Simulation summary

ZrSi2 (space group Cmcm), free-standing 0.93 nm diameter [001] nanowire, 15 atoms per repeat, as Zr5Si10, 300 K, current along the wire, by projection on atomic spheres by r2SCAN meta-GGA (remark: partly reconstructed from the ideal cut; magnetic here, unlike the bulk, perhaps spuriously; very sensitive to the Fermi level) -> share of the ballistic conductance (on the undercoordinated atoms) 88.0 %
NbAs (niobium monoarsenide) (space group I4_1md), freestanding 2.95 nm (001) film, 20 atomic layers, unlike faces with the top one Nb-terminated, with 8.3 F atoms/nm² adsorbed in an ordered layer on the top face, 300 K, current along the less conductive in-plane <100> axis, by projection on atomic spheres by r2SCAN meta-GGA -> share of the ballistic conductance (layer 12 from the top, As) 0.7 %, share of the ballistic conductance (layer 13 from the top, Nb) 5.1 %, share of the ballistic conductance (layer 14 from the top, As) 1.3 %, share of the ballistic conductance (layer 15 from the top, Nb) 8.5 %, share of the ballistic conductance (layer 16 from the top, As) 1.4 %, share of the ballistic conductance (layer 17 from the top, Nb) 8.9 %
Al3Hf (space group I4/mmm), free-standing 0.7 nm thick (112) film, D022 structure, 3 atomic layers, 300 K, current along [11-1], by projection on atomic spheres by r2SCAN meta-GGA -> share of the ballistic conductance (layer 1 from the top, Al/Hf) 40.2 %, share of the ballistic conductance (layer 2 from the top, Al/Hf) 19.6 %
Cu2Al3 (space group P-3m1), freestanding 1.84 nm (10-10) film, 16 atomic layers, both faces Al-terminated, 300 K, current along [1-210], by projection on atomic spheres by r2SCAN meta-GGA -> share of the ballistic conductance (layer 7 from the top, Al) 1.6 %, share of the ballistic conductance (layer 8 from the top, Al/Cu) 7.0 %